First-principles data

Formula & Case & Theory & Remark & Result \\
\hline
arsenic vacancy with added fluorine near the interface of pseudomorphic In0.5Ga0.5As on InP(001) & within In0.5Ga0.5As, 0.8 Å from interface no. 1 & HSE06 & one site in one model & net magnetic moment (spin only) in charge state +1 1 μ_B; shortest bond length of the F atom, to Ga, charge state +1 1.926 angstrom; IAO atomic charge of F for the defect in charge state +1 -0.53 e; maximum on-site spin moment from Hirshfeld partitioning, on In, charge state +1 0.26 μ_B \\
interstitial oxygen near the interface of amorphous Al2O3 on (-201) β-Ga2O3 & 4.2 Å into the β-Ga2O3 from interface 1, bonded to 2 O at charge +2, bonded to 3 Ga at charge -2 & HSE06 & one site in one model & net magnetic moment (spin only) in charge state +2 0.00 μ_B; nearest-neighbour distance of the O atom (O–O), q = +2 1.384 angstrom; IAO atomic charge of O for the defect in charge state +2 0.01 e \\
oxygen vacancy (V_O) close to the interface between amorphous ZrO2 and amorphous SiO2 & at a depth of 1.4 Å in amorphous SiO2 from interface 2, with 2 Si and 1 Zr nearest neighbors & HSE06 & one site in one model & net magnetic moment (spin only) in charge state +1 1 μ_B; d_min(Si-Zr) across the vacancy, q = +1 3.38 angstrom; maximum on-site spin moment from Hirshfeld partitioning, on Si, charge state +1 0.48 μ_B \\
interstitial H near the interfaces of the Si(001)/SiO2/HfO2 stack & d = 0.5 Å into a-SiO2 from the lower Si(001) interface (#4), bound to 1 O (q = +1) and to 1 Si (q = -1) & HSE06 & one site in one model; its rebonding leaves an atom further out short of a bond & net magnetic moment (spin only) in charge state 0 1 μ_B; shortest bond length of the H atom, to Si, charge state 0 1.510 angstrom; IAO atomic charge of H for the defect in charge state 0 -0.10 e; maximum on-site spin moment from Hirshfeld partitioning, on Si, charge state 0 0.41 μ_B \\
near-interface V_Si under pseudomorphic Ge on the (001) face of Si & 0.7 Å deep in the Si from interface 1, site with 2 Ge and 2 Si bonds & HSE06 & one site in one model & net magnetic moment (spin only) in charge state -2 2 μ_B; shortest Ge–Ge internuclear distance across the vacancy with defect charge q = -2 2.96 angstrom; maximum on-site spin moment from Hirshfeld partitioning, on Si, charge state -2 0.22 μ_B \\
oxygen vacancy with F added, close to the interface between Al2O3 and Ga-terminated GaAs(001) & 0.1 Å into the amorphous Al2O3 from interface 1, the upper cation-terminated (001) face of GaAs against Al2O3 & HSE06 & one site in one model & net magnetic moment (spin only) in charge state 0 1 μ_B; shortest bond length of the F atom, to Al, charge state 0 1.751 angstrom; IAO atomic charge of F for the defect in charge state 0 -0.50 e; maximum on-site spin moment from Hirshfeld partitioning, on Ga, charge state 0 0.34 μ_B \\
Ge on Si's site near the interface of pseudomorphic Si0.5Ge0.5 on Si(001) & d = 7.5 Å into Si from interface 1, 4 bonded Si neighbours & HSE06 & one site in one model & net magnetic moment (spin only) in charge state 0 0.00 μ_B; shortest bond length of the Ge atom, to Si, charge state 0 2.393 angstrom; IAO atomic charge of Ge for the defect in charge state 0 -0.09 e \\
extra O atom at an interstitial site near the amorphous HfO2/amorphous In2O3 interface & distance to interface 1 = 6.9 Å, in a-In2O3, CN(O) = 2 at q = +2, CN(In) = 4 at q = -2 & HSE06 & one site in one model; its depth differs with its charge & net magnetic moment (spin only) in charge state +1 1 μ_B; nearest-neighbour distance of the O atom (O–O), q = +1 1.298 angstrom; IAO atomic charge of O for the defect in charge state +1 -0.12 e; maximum on-site spin moment from Hirshfeld partitioning, on O, charge state +1 0.60 μ_B \\
V_O–H complex near the Si(001)/HfO2 interface & 6.5 Å into the amorphous HfO2 from interface 1, the upper (001) face of silicon against HfO2 & HSE06 & one site in one model; the passivant doesn't stay bonded at the defect; its depth differs with its charge & net magnetic moment (spin only) in charge state +2 1 μ_B; shortest bond length of the H atom, to O, charge state +2 0.979 angstrom; IAO atomic charge of H for the defect in charge state +2 0.37 e; maximum on-site spin moment from Hirshfeld partitioning, on Hf, charge state +2 0.27 μ_B \\
N vacancy near the interface of Al0.5Ga0.5N strained in-plane to the GaN(0001) lattice & GaN (0001) Ga-face against Al0.5Ga0.5N, interface 1, 3.5 Å into Al0.5Ga0.5N, site bonded to 2 Al + 2 Ga & HSE06 & one site in one model & net magnetic moment (spin only) in charge state +1 0.00 μ_B; shortest Ga–Ga internuclear distance across the vacancy with defect charge q = +1 3.13 angstrom \\
V_O + NH complex near the a-Al2O3/a-InGaZnO4 interface & 6.4 Å into the a-InGaZnO4 from interface 1 & HSE06 & one site in one model; the passivant doesn't stay bonded at the defect; its depth differs with its charge & net magnetic moment (spin only) in charge state +5 1 μ_B; maximum on-site spin moment from Hirshfeld partitioning, on N, charge state +5 0.46 μ_B \\
N_i point defect near the SiO2-on-Si3N4 interface & distance to interface 1 = 1.2 Å, in a-SiO2, CN(N) = 1 at q = +3, CN(Si) = 3 at q = -3 & HSE06 & one site in one model; the defect moves or rebonds away from this site; its depth differs with its charge & net magnetic moment (spin only) in charge state -1 0.00 μ_B; shortest bond length of the N atom, to Si, charge state -1 1.708 angstrom; IAO atomic charge of N for the defect in charge state -1 -1.17 e \\
V_N–O pair near the Al2O3/GaN(0001) heterointerface & 6.2 Å deep in GaN, interface 2, N-face (000-1) GaN/Al2O3 & HSE06 & one site in one model & net magnetic moment (spin only) in charge state +1 0.00 μ_B; shortest bond length of the O atom, to Ga, charge state +1 2.024 angstrom; IAO atomic charge of O for the defect in charge state +1 -0.70 e \\
O vacancy with 2 N in place of 2 O beside it near the interface of amorphous ZrO2 on amorphous Al2O3 & 0.1 Å into the a-Al2O3 from interface 1 & HSE06 & one site in one model; the defect moves or rebonds away from this site & net magnetic moment (spin only) in charge state -1 1 μ_B; maximum on-site spin moment from Hirshfeld partitioning, on Zr, charge state -1 0.53 μ_B \\
interstitial O near the interface of amorphous HfO2 on amorphous InGa3Zn2O8 & 1.1 Å into the amorphous InGa3Zn2O8 from interface 1, bonded to 1 Hf + 1 O at charge +2, bonded to 1 Ga + 1 Hf + 1 In at charge -2 & HSE06 & one site in one model & net magnetic moment (spin only) in charge state +1 1 μ_B; nearest-neighbour distance of the O atom (O–O), q = +1 1.311 angstrom; IAO atomic charge of O for the defect in charge state +1 -0.36 e; maximum on-site spin moment from Hirshfeld partitioning, on O, charge state +1 0.46 μ_B \\
O vacancy near the interface of ZrO2/SiO2 on the (001) surface of Si & 2.7 Å deep in a-SiO2 beyond interface no. 3 (second interface of SiO2 with ZrO2), 1 Si and 1 Zr around the site & HSE06 & one site in one model & net magnetic moment (spin only) in charge state +2 0.00 μ_B; d_min(Si-Zr) across the vacancy, q = +2 3.98 angstrom \\
Hf-site Si near the a-HfO2/a-In3GaZn2O8 interface & at a depth of 2.5 Å in amorphous HfO2 from interface 1, 8-fold coordinated by O & HSE06 & one site in one model & net magnetic moment (spin only) in charge state +2 0.00 μ_B; shortest bond length of the Si atom, to O, charge state +2 1.684 angstrom; IAO atomic charge of Si for the defect in charge state +2 1.61 e \\
near-interface N vacancy complexed with 2 F atoms at Al2O3/Al0.25Ga0.75N(0001) & 1.5 Å deep in Al0.25Ga0.75N, interface 1, Ga-face (0001) Al0.25Ga0.75N/Al2O3 & HSE06 & one site in one model & net magnetic moment (spin only) in charge state 0 1 μ_B; maximum on-site spin moment from Hirshfeld partitioning, on Ga, charge state 0 0.41 μ_B \\
oxygen-vacancy–fluorine complex near the interface of o-Hf0.5Zr0.5O2(100) grown on a-SiO2 & 0.6 Å into the a-SiO2 from interface 1 & HSE06 & one site in one model & net magnetic moment (spin only) in charge state -1 0.00 μ_B; shortest bond length of the F atom, to Hf, charge state -1 1.940 angstrom; IAO atomic charge of F for the defect in charge state -1 -0.51 e \\
one H atom on free-standing monolayer 1H-MoS2 with two S vacancies, one in each face and as close as they can be & where it lands & HSE06-D3(BJ) on r2SCAN+rVV10 geometries & - & total magnetization 1 μ_B; computed HOMO–LUMO gap at the Γ point in a periodic sheet of 79 atoms 1.11 eV \\
Hf-site Si near the a-HfO2/a-InGaZn4O7 interface & at a depth of 2.5 Å in amorphous HfO2 from interface 1, 7-fold coordinated by O & HSE06 & one site in one model & net magnetic moment (spin only) in charge state +1 1 μ_B; shortest bond length of the Si atom, to O, charge state +1 1.607 angstrom; IAO atomic charge of Si for the defect in charge state +1 1.69 e; maximum on-site spin moment from Hirshfeld partitioning, on O, charge state +1 0.71 μ_B \\
interstitial H near the interface of SiO2 on the polar faces of 4H-SiC & 3.1 Å from interface 2 on the amorphous SiO2 side, C face (000-1) of 4H-SiC, q = +1: 1 O bonds, q = -1: 1 O bonds & HSE06 & one site in one model; its rebonding leaves an atom further out short of a bond & net magnetic moment (spin only) in charge state +1 0.00 μ_B; shortest bond length of the H atom, to O, charge state +1 0.957 angstrom; IAO atomic charge of H for the defect in charge state +1 0.39 e \\
interstitial H near the interface of HfO2 on GaN(0001) & 2.4 Å into the GaN from interface 2, the N face, (000-1), of GaN against HfO2, bonded to 1 N at charge +1, bonded to 3 Ga at charge -1 & HSE06 & one site in one model; its depth differs with its charge & net magnetic moment (spin only) in charge state +1 0.00 μ_B; shortest bond length of the H atom, to N, charge state +1 1.021 angstrom; IAO atomic charge of H for the defect in charge state +1 0.30 e \\
defect-free freestanding graphene with one S atom on it & at the saddle point for passage through the sheet & r2SCAN+rVV10 & bonds of the sheet break open & total magnetization 0.00 μ_B \\
one B atom on free-standing monolayer h-BN with a four-atom hole (one B and its three neighbours) & where it lands & rev-vdW-DF2 on r2SCAN+rVV10 geometries & bonds of the sheet break open & total magnetization 1 μ_B \\
defect-free freestanding 1H-WSe2 monolayer with one P atom on it & at the saddle point for passage through the sheet & rev-vdW-DF2 on r2SCAN+rVV10 geometries & bonds of the sheet break open & total magnetization 1 μ_B \\
Ga vacancy near the HfO2/GaAs(110) interface & 7.1 Å into GaAs from interface 2, lower (110) face of GaAs against HfO2, site bonded to 4 As & HSE06 & one site in one model & net magnetic moment (spin only) in charge state -3 0.00 μ_B; shortest As–As internuclear distance across the vacancy with defect charge q = -3 3.46 angstrom \\
an extra Ti atom in silicon-rich hydrogenated amorphous silicon nitride (SiN:H) with 13% H & charge +2, mean over cells' lowest sites & r2SCAN & the glass is a bond-switching model & total magnetisation 1 μ_B \\
Ge adatom on free-standing monolayer 2H-MoTe2 & - & HSE06 & such sites, shapes and spins missed their lab check & total spin magnetisation (q = +2) 0.0 μ_B; shortest Ge–Te bond length, charge state +2 2.69 angstrom; height of germanium above the surface atomic plane of the 2D layer (charge state +2) 1.54 angstrom; Q_B(Ge) at q = +2 0.56 e; total spin magnetisation (q = +1) 1 μ_B; shortest Ge–Te bond length, charge state +1 2.76 angstrom \\
Mg_Ga with added H near the a-SiO2/a-InGaZnO4 interface & 2.7 Å into the a-InGaZnO4 from interface 1 & HSE06 & one site in one model & net magnetic moment (spin only) in charge state 0 0.00 μ_B \\
a regular Si atom (as a self-trapping site) near the interface of nitrided SiO2 on Si(001) & 2.8 Å into the amorphous SiO2 from interface 1, at a site bonded to 2 N + 2 O & HSE06 & one site in one model & net magnetic moment (spin only) in charge state 0 0.00 μ_B \\
interstitial O near the interfaces of the Si(001)/SiO2/Hf0.5Zr0.5O2 stack & SiO2/Si(001) interface 1 (upper Si face), 0.9 Å into the a-SiO2, bound to 2 Si in the +1 charge state and 2 Si in the -2 state & HSE06 & one site in one model; its rebonding leaves an atom further out short of a bond; the defect moves or rebonds away from this site & net magnetic moment (spin only) in charge state +1 1 μ_B; shortest bond length of the O atom, to Si, charge state +1 1.626 angstrom; IAO atomic charge of O for the defect in charge state +1 -0.91 e; maximum on-site spin moment from Hirshfeld partitioning, on Si, charge state +1 0.33 μ_B \\